tantalum molybdenum sulfide TaMoS₄, isolated sheet / PBEsol / WF: 6.01 eV
Fe4SbAs3S4 (space group P1) / PBEsol (remark: doubtful) / effective mass of electrons: 1.12 m0
SrBiS₂F, isolated sheet / rSCAN / calculated max. energy gap near E_F: 1.081 eV / calculated HOMO-LUMO energy gap ΔE_HL: 1.081 eV
Ga₆Se₃TeS₂, isolated sheet / PBE+D4 (remark: doubtful: it includes the strain energy of another functional's geometry) / alloy formation energy referenced to the corresponding Ga₂SeS and Ga₂SeTe sheets: -10.12 meV atom⁻¹
hafnium titanate (space group No. 26), (1 1 0)-oriented surface, t_film = 7.1 Å / LDA+U / ionization potential: 7.70 eV
yttrium scandium indium nitride YScInN₃, (010)-oriented slab, ~7 Å thick, indexed on the ordered crystal's axes / RPBE / EA: 2.47 eV
Ag₂Mg₄Ga₂Se₇S (space group No. 6) / mBJ / effective mass of electrons: 0.25 m0
RuCo₂ intermetallic (space group No. 164), (0001)-oriented surface, t_film = 6.2 Å / vdW-DF-C09 (remark: doubtful: it includes the strain energy of another functional's geometry) / surface energy γ: 3.01 J m⁻²
galena (lead sulfide), neutral vacancy on the Pb sublattice, S-rich limit, 32-atom supercell / PBE / ΔE_f: 1.38 eV
H4SnN2F2 (space group C2/m), sheet, 2 layers / rev-vdW-DF2 / EA: 2.93 eV
Sn₂SSe₃ (space group No. 6), neutral Se self-interstitial, 24-atom cell, μ_i = μ_i(pure element) / PBE+D3(BJ) / ΔE_f: 1.25 eV
CsLi3S2 (space group P-3m1), P substituting for S, 1 in 12 / r2SCAN / substitutional energy: 3.59 eV
VPtNi intermetallic (space group No. 44) / PBEsol / density of states N(E) averaged over approximately E_F ± 0.2 eV: 0.836 states/eV per atom / average Fermi velocity: 3.468 10⁵ m/s
GeSi7 (space group Pm), P substituting for Ge, 1 in 4 / r2SCAN / substitutional energy: 0.34 eV
Si₃GeSn₂ (space group No. 156), (112̄0)-oriented surface, 8.2 Å thick hydrogen-passivated film / r2SCAN / slab thickness between the outermost non-H nuclei: 6.901 angstrom / closest contact distance among atoms other than hydrogen: 2.358 angstrom
K2NaLiTa4O12 (space group Amm2) / PBEsol / volumetric mass density: 6.799 g/cm3 / mean NN distance: 2.063 angstrom / lattice parameter a: 7.917 angstrom / b lattice parameter: 7.923 angstrom / unit cell dimension c: 7.973 angstrom / average distance from Li to its 4 nearest neighbors: 2.062 angstrom